Task: estimate the r2SCAN result for a lithium-for-silicon substitution in quartz (silicon dioxide) (space group #154) (8.33% Li doping).
Answer: lattice parameter along the a axis 4.955 Å, unit-cell parameter c 5.393 Å, mean distance between the dopant and its 4 nearest neighbours 1.844 Å and lattice volume change on a per-atom basis 1.450 %

Task: estimate the r2SCAN result for BCMg4 (space group #156).
Answer: V/N 14.7 Å^3/atom

Task: estimate the PBEsol result for a neutral N vacancy (next to 2 Y and 4 Zr) in YZr3N4 (space group Cmmm) (32-atom cell).
Answer: density of states N(E) averaged over approximately EF ± 0.4 eV 0.300 states/eV per atom

Task: estimate the r2SCAN result for GaS4Se4Ta4 (space group #216).
Answer: density of states N(E) averaged over approximately EF ± 0.4 eV 0.529 states/eV per atom